r²SCAN predicts that Rb2Pt2Pb in Ibam has a mean atomic volume of 36.1 A^3/atom. r²SCAN gives ScBeCF in P-3m1, no. 164 a mean atomic volume of 10.9 A^3/atom.